Computed values

[DFT-r2SCAN] La3MnGaS7 [P63, no. 173], As replacing S (site 1 of 3), 1 of 14 replaced (remark: not the ground state): ΔE_sub = 3.00 eV
[DFT-PBEsol] wolframite-type magnesium wolframate [P2/c, no. 13], La replacing W, 1 of 8 replaced (remark: doubtful: two programs disagree under PBEsol): ΔE_sub = 5.33 eV